DFT results

| compound | symmetry | system | method | remark | result | expt. |
|---|---|---|---|---|---|---|
| In<sub>2</sub>GaAl<sub>3</sub>P<sub>3</sub>As<sub>3</sub>(010) surface | Cm | 12.1 Å thin film | DFT (r2SCAN) | - | EA 3.99 eV | - |
| hexagonal vanadium disilicide(0001) surface | - | 10.6 Å thin film | DFT (r2SCAN) | doubtful | work function Φ 4.09 eV | VSi2 (P6222): work function = 3.2 eV (298 K) |